Calculated properties

compound, space group, system, theory, remark, maximum spin magnetic moment on a single atom [μB]
hexagonal cesium titanium trichloride (CsTiCl₃), #194, -1.5% equibiaxial strain in (0001), vdW-DF-cx, "doubtful: the k-mesh, or the interpolation on it, may be too coarse", 0.981